According to r²SCAN+rVV10, Hf(MeCp)2Me(OMe) adsorbed on Si(100)-(2×1), with one Cl on each dimer atom (intact molecule, surface coverage 0.42 nm^-2) (remark: at best metastable, as a reacted form is lower in r2SCAN+rVV10) has a surface deformation energy of 0.01 eV, a ΔE_def of the adsorbate of 0.01 eV, an interaction energy between the deformed adsorbate and the deformed surface of -0.62 eV and a ΔEc,nl on adsorption (nonlocal dispersion term) of -0.45 eV.

At the r²SCAN+rVV10 level, InBr3 adsorbed on hydroxylated α-cristobalite SiO2(101) with 4.9 single Si–OH groups per nm² (intact molecule, surface coverage 0.61 nm^-2) shows a surface deformation energy of 0.26 eV, a ΔE_def of the adsorbate of 0.13 eV, an interaction energy between the deformed adsorbate and the deformed surface of -1.64 eV, a ΔEc,nl on adsorption (nonlocal dispersion term) of -0.28 eV, an adsorption ΔZPE of 0.02 eV and a harmonic wavenumber of the highest-frequency adsorbate mode of 272 cm^-1.

At the r²SCAN+rVV10 level, adsorbed TiF4 on amorphous HfO2 at an OH coverage of 6.7 groups per nm² (intact molecule, surface coverage 0.84 nm^-2) (remark: partly dissociated, with a bond stretched by over 18%; one small patch, and a learned potential made the glass; a bond of the surface opens) shows a surface deformation energy of 2.90 eV, a ΔE_def of the adsorbate of 2.76 eV, an interaction energy between the deformed adsorbate and the deformed surface of -8.18 eV, a ΔEc,nl on adsorption (nonlocal dispersion term) of -0.36 eV, an adsorption ΔZPE of 0.04 eV and a harmonic wavenumber of the highest-frequency adsorbate mode of 716 cm^-1.

At the r²SCAN+rVV10 level, MeSH adsorbed on bare α-Al2O3(0001) (coverage 0.73 per nm², intact) shows a surface deformation energy of 0.26 eV, a ΔE_def of the adsorbate of 0.01 eV, an interaction energy between the deformed adsorbate and the deformed surface of -1.60 eV, a ΔEc,nl on adsorption (nonlocal dispersion term) of -0.21 eV, an adsorption ΔZPE of 0.06 eV and a harmonic wavenumber of the highest-frequency adsorbate mode of 3160 cm^-1.